First-principles data

| crystal | space group | case | functional | substitution energy [eV] |
|---|---|---|---|---|
| NaGa₄ | I4/mmm | cadmium substitutional on sodium (Cd_Na), 1 in 5 | DFT (PBEsol) | 1.1 |